First-principles data

## BF₆InV in P1, No. 1
r²SCAN+U+rVV10 shifted to the HSE06 gap results
refractive index at 589 nm at 21° to the c axis: 1.59
refractive index at 589 nm in a direction 48° from the b axis: 1.61
refractive index at 589 nm for light polarized at 20° to a: 1.62

## Mg₄NiSb in Immm, No. 71
DFT-r2SCAN results
3d-projected local density of states at the Fermi level per eV per nickel atom: 0.42
5s-projected local density of states at the Fermi level per eV per antimony atom: 0.055
5p-projected local density of states at the Fermi level per eV per antimony atom: 0.19